crystal  symmetry  system  theory  remark  result  experiment
Ga4PAsSb2  Pmm2  ε_[010] = -0.75%, uniaxial  SevenNet-0+D3(BJ) (machine-learned potential)  -  frequency of the lowest Γ-point optical mode (negative values denote imaginary frequencies) 50.10 cm-1  -
AgCuMgSiTe4  I-4  on the lattice of AgCuCdSiTe4  PET-OMat-S (machine-learned potential)  -  frequency of the lowest Γ-point optical mode (negative values denote imaginary frequencies) 40.54 cm-1  -
ZnCuY2P2O2  P-4m2  -  MACE-MPA-0 (machine-learned potential)  -  frequency of the lowest Γ-point optical mode (negative values denote imaginary frequencies) 59.94 cm-1  -
stannite SnCdCu2S4  I-42m  ε_[001] = +1.2%, uniaxial  PET-OMAD-S (machine-learned potential)  -  frequency of the lowest Γ-point optical mode (negative values denote imaginary frequencies) 61.20 cm-1  -
c-Zr3N4  -  biaxially strained by +1% in the (110) plane  GAM  -  frequency of the lowest Γ-point optical mode (negative values denote imaginary frequencies) 102.6 cm-1  -
CuIrZrMg  F-43m  -  HISS  -  frequency of the lowest Γ-point optical mode (negative values denote imaginary frequencies) 112.3 cm-1  -
BaSrCd2Zn2  P-3m1  -  PET-OMAD-S (machine-learned potential)  -  frequency of the lowest Γ-point optical mode (negative values denote imaginary frequencies) 56.34 cm-1  -
MnYSi  P4/nmm  -  DFT (PBEsol)  -  frequency of the lowest Γ-point optical mode (negative values denote imaginary frequencies) 129.4 cm-1  -
ZrSrSO6  P312  shear strain of +3.6% between the [11-20] and [0001] directions  DFT (PBEsol)  -  frequency of the lowest Γ-point optical mode (negative values denote imaginary frequencies) 41.25 cm-1; one-third of the trace of the high-frequency dielectric tensor 3.763; long-wavelength index of refraction (isotropic average) 1.940  -
Cu3CsS2  C2/m  using the TlCu3S2 cell parameters  PET-OMat-S (machine-learned potential)  -  frequency of the lowest Γ-point optical mode (negative values denote imaginary frequencies) 44.95 cm-1  -
Cu3Ru2Mo3  P-4m2  -  PET-OMat-S (machine-learned potential)  -  frequency of the lowest Γ-point optical mode (negative values denote imaginary frequencies) 100.9 cm-1  -
GaIn2Zr  I4/mmm  external pressure of 1 GPa  PET-MAD-S 1.6 (machine-learned potential)  -  frequency of the lowest Γ-point optical mode (negative values denote imaginary frequencies) 88.78 cm-1  -
wurtzite BeS  P63mc  -  r2SCAN meta-GGA  -  frequency of the lowest Γ-point optical mode (negative values denote imaginary frequencies) 166.8 cm-1; mean κ_lat (T = 300 K) 118.7 W/m·K; phonon thermal conductivity κph in the plane normal to c at 300 K 120.5 W/m·K; κph ∥ c at 300 K 115.1 W/m·K; κl,avg (300 K, no isotope scattering) 127.3 W/m·K  -
Sr2Sb2O2S3  C2/m  -  BEEF-vdW  -  frequency of the lowest Γ-point optical mode (negative values denote imaginary frequencies) -80.39 cm-1  -
TlGeI3  R-3  -  HISS  -  frequency of the lowest Γ-point optical mode (negative values denote imaginary frequencies) 14.46 cm-1  -
Ti3S4Te2  P3m1  using the Zr3S4Te2 cell parameters  r²SCAN+D3(BJ)  doubtful  frequency of the lowest Γ-point optical mode (negative values denote imaginary frequencies) -66.61 cm-1  -
LuCsSe2  P-3m1  -  r2SCAN meta-GGA  -  frequency of the lowest Γ-point optical mode (negative values denote imaginary frequencies) 50.67 cm-1; mean κ_lat (T = 300 K) 2.462 W/m·K; phonon thermal conductivity κph in the plane normal to c at 300 K 2.889 W/m·K; κph ∥ c at 300 K 1.608 W/m·K; κl,avg (300 K, no isotope scattering) 2.483 W/m·K  -
VPd2Cu  P4/mmm  -  r2SCAN meta-GGA  -  frequency of the lowest Γ-point optical mode (negative values denote imaginary frequencies) 104.0 cm-1  -
PtBa3O4  I4/mmm  -  PET-OMat-S+D3(BJ) (machine-learned potential)  -  frequency of the lowest Γ-point optical mode (negative values denote imaginary frequencies) 40.76 cm-1  -
Ga3AlBN5  R3m  -  DFT (PBEsol)  -  frequency of the lowest Γ-point optical mode (negative values denote imaginary frequencies) 91.30 cm-1  -
Pd2Si3  P63/mmc  -  DFT (PBEsol)  -  frequency of the lowest Γ-point optical mode (negative values denote imaginary frequencies) 24.47 cm-1  -
LiNbOsSi  F-43m  -  r2SCAN meta-GGA  -  frequency of the lowest Γ-point optical mode (negative values denote imaginary frequencies) 214.1 cm-1; one-third of the trace of the high-frequency dielectric tensor 21.50; long-wavelength index of refraction (isotropic average) 4.637; optical birefringence (extraordinary minus ordinary) 0.000  -
MgHg4S5  R3m  -  PET-OMAD-S (machine-learned potential)  -  frequency of the lowest Γ-point optical mode (negative values denote imaginary frequencies) 18.04 cm-1  -
HP1-SiS2  P21/c  at 4 GPa  rVV10  -  frequency of the lowest Γ-point optical mode (negative values denote imaginary frequencies) 95.63 cm-1  -
TiV4C4  I4/m  -  PET-OMAD-S (machine-learned potential)  -  frequency of the lowest Γ-point optical mode (negative values denote imaginary frequencies) 188.4 cm-1  -
L12 SnPd3  -  biaxially strained by +1.2% in the (001) plane  DFT (PBEsol)  -  frequency of the lowest Γ-point optical mode (negative values denote imaginary frequencies) 106.5 cm-1  -
ScPtCuIn  F-43m  on the lattice of ScPtPdIn  BEEF-vdW  -  frequency of the lowest Γ-point optical mode (negative values denote imaginary frequencies) 73.72 cm-1  -
Ca2YS3  P-3m1  -  DFT (PBEsol)  -  frequency of the lowest Γ-point optical mode (negative values denote imaginary frequencies) 121.1 cm-1  -
Cd2Li2Rb2Se3S  C2  -  DFT (PBEsol)  -  frequency of the lowest Γ-point optical mode (negative values denote imaginary frequencies) 48.13 cm-1; one-third of the trace of the high-frequency dielectric tensor 5.131; long-wavelength index of refraction (isotropic average) 2.265  -
thortveitite-type Sc2Ge2O7  C2/m  +3% biaxial strain in the (100) plane  DFT (PBEsol)  -  frequency of the lowest Γ-point optical mode (negative values denote imaginary frequencies) -70.61 cm-1; one-third of the trace of the high-frequency dielectric tensor 3.890; long-wavelength index of refraction (isotropic average) 1.972  unstrained Sc2Ge2O7 (C2/m): refractive index = 1.847
ZnCaBaP2  Cmc21  -  r2SCAN meta-GGA  -  frequency of the lowest Γ-point optical mode (negative values denote imaginary frequencies) 67.17 cm-1; mean κ_lat (T = 300 K) 2.645 W/m·K; κl,avg (300 K, no isotope scattering) 2.665 W/m·K  -
MgKTeI  P3m1  -  PET-OMAD-S (machine-learned potential)  -  frequency of the lowest Γ-point optical mode (negative values denote imaginary frequencies) 37.16 cm-1; mean κ_lat (T = 300 K) 0.866 W/m·K; phonon thermal conductivity κph in the plane normal to c at 300 K 0.953 W/m·K; κph ∥ c at 300 K 0.693 W/m·K; κl,avg (300 K, no isotope scattering) 0.873 W/m·K  -